DFT results

We ran BEEF-vdW on rescaled rev-vdW-DF2 geometries on Sc in place of one Si atom 3.5 Å below the Ni-terminated δ-Ni2Si(100) surface (axes b < a < c) (remark: the same calculation in rev-vdW-DF2 missed its lab check on pure metals; the clean slab may be magnetic) and found that its E$_{f}$(Sc_Si) with respect to solid Sc and Si is 0.78 eV. When Sb in place of one Si atom 5.0 Å below the Ni/Si-terminated NiSi(010) surface (axes b < a < c) is calculated with r²SCAN+rVV10 on rescaled rev-vdW-DF2 geometries (remark: the same calculation in rev-vdW-DF2 missed its lab check on pure metals), the reaction energy of Sb-for-Si substitution by SbH$_{3}$ gas, with 3/2 H$_{2}$(g) and solid Si as by-products is 0.25 eV. When substitutional Be on the Zr site in amorphous ZrB$_{2}$ (mean of the per-site values) is calculated with r2SCAN (remark: not checked against measurements; a learned potential made the glass), the formation energy of the substitutional atom, bulk Be and Zr references is 2.70 eV. We ran RPBE on rescaled rev-vdW-DF2 geometries on Hf_Ta in ε-TaN(10$\bar{1}$1) (N termination, site depth 0.9 Å) (remark: the same calculation in rev-vdW-DF2 missed its lab check on pure metals) and found that its E$_{f}$(Hf_Ta) with respect to solid Hf and Ta is -0.92 eV and its E$_{seg}$ (vs. equivalent site 3.3 Å deep, negative when this site is preferred) is -0.32 eV. We ran RPBE on r²SCAN geometries on Hf on Ta's site in amorphous Ru37Ta37N26 (mean over sites) (remark: not checked against measurements; a learned potential made the glass; only 2 sites gave a value) and found that its formation energy of the substitutional atom, bulk Hf and Ta references is -0.65 eV. We ran BEEF-vdW on rescaled rev-vdW-DF2 geometries on Hf in place of one Ni atom 3.4 Å below the ferromagnetic Ni(100) surface (remark: the same calculation in rev-vdW-DF2 missed its lab check on pure metals) and found that its Hf-on-Ni substitutional formation energy E$_{form}$ with chemical potentials from the elemental solids (Ni ferromagnetic) is -1.20 eV and its E$_{seg}$ (vs. equivalent site 5.2 Å deep, negative when this site is preferred) is 0.00 eV. We ran r²SCAN+rVV10 on rescaled rev-vdW-DF2 geometries on In substituted for one N atom 4.3 Å below the TiN(100) surface (remark: the same calculation in rev-vdW-DF2 missed its lab check on pure metals; run without spin, though it may be magnetic) and found that its E$_{subst}$(In_N), chemical potentials μ_In = μ(InH$_{3}$, gas) − 3/2 μ(H$_{2}$) and μ_N = μ(NH$_{3}$, gas) − 3/2 μ(H$_{2}$) is 9.15 eV. We ran rev-vdW-DF2 on the Al$_{3}$Ta(110) slab with one Ir atom substituted at the Ta site 1.3 Å below its Al-terminated surface (remark: this method missed its lab check on pure metals) and found that its E$_{f}$(Ir_Ta) with respect to solid Ir and Ta is -0.06 eV and its E$_{seg}$ (vs. equivalent site 4.0 Å deep, negative when this site is preferred) is 0.09 eV. We ran PBEsol on r²SCAN geometries on substitutional Re on the Ta site in amorphous Cu$_{50}$Ta$_{50}$ (mean of the per-site values) (remark: not checked against measurements; a learned potential made the glass; only 2 sites gave a value) and found that its formation energy of the substitutional atom, bulk Re and Ta references is -0.11 eV. When Ir-substituted TiSi(210) (one Si replaced in the terminating Si/Ti plane) (lattice parameters b < c < a) is calculated with rev-vdW-DF2 (remark: this method missed its lab check on pure metals), the E$_{f}$(Ir_Si) with respect to solid Ir and Si is 1.03 eV and the E$_{seg}$ (vs. equivalent site 5.0 Å deep, negative when this site is preferred) is 0.27 eV. We ran BEEF-vdW on rescaled rev-vdW-DF2 geometries on one rhodium atom incorporated on the silicon sublattice in the outermost plane of the silicon-terminated (021) face of ZrSi$_{2}$ (c shortest, b longest axis (c < a < b)) (remark: the same calculation in rev-vdW-DF2 missed its lab check on pure metals) and found that its E$_{f}$(Rh_Si) with respect to solid Rh and Si is 0.31 eV and its E$_{seg}$ (vs. equivalent site 5.6 Å deep, negative when this site is preferred) is -0.65 eV. When Rh substituting for one Si atom 4.2 Å beneath the Ru/Si-terminated (110) surface of CsCl-type RuSi is calculated with BEEF-vdW on rescaled rev-vdW-DF2 geometries (remark: the same calculation in rev-vdW-DF2 missed its lab check on pure metals), the E$_{f}$(Rh_Si) with respect to solid Rh and Si is 2.15 eV. When Y on Ta's site in amorphous Cu50Ta50 (mean over sites) is calculated with RPBE on r²SCAN geometries (remark: not checked against measurements; a learned potential made the glass; only 2 sites gave a value), the formation energy of the substitutional atom, bulk Y and Ta references is 0.84 eV. We ran RPBE on r²SCAN geometries on substitutional Ga on the Ti site in amorphous TiB$_{2}$ (mean of the per-site values) (remark: not checked against measurements; a learned potential made the glass) and found that its formation energy of the substitutional atom, bulk Ga and Ti references is 2.80 eV. We ran BEEF-vdW on rescaled rev-vdW-DF2 geometries on Ir in place of one Mo atom in the top plane of the stepped Mo(321) surface (remark: the same calculation in rev-vdW-DF2 missed its lab check on pure metals) and found that its E$_{f}$(Ir_Mo) with respect to solid Ir and Mo is -0.76 eV and its E$_{seg}$ (vs. equivalent site 4.0 Å deep, negative when this site is preferred) is -1.01 eV. When one palladium atom incorporated on the silicon sublattice in the outermost plane of the silicon-terminated (110) face of Mo$_{3}$Si is calculated with r²SCAN+rVV10 on rescaled rev-vdW-DF2 geometries (remark: the same calculation in rev-vdW-DF2 missed its lab check on pure metals), the E$_{f}$(Pd_Si) with respect to solid Pd and Si is 1.57 eV and the E$_{seg}$ (vs. equivalent site 3.2 Å deep, negative when this site is preferred) is 0.07 eV.